Calculated properties

Calculations on the (10-12) surface of CeRh3B2 (P6/mmm) with DFT-r2SCAN yield a surface energy γ of 1.92 J/m². With DFT-r2SCAN, we obtain for Ti₄Ge₃Si (P2₁/m, monoclinic) a V/N of 15.6 Å3/atom.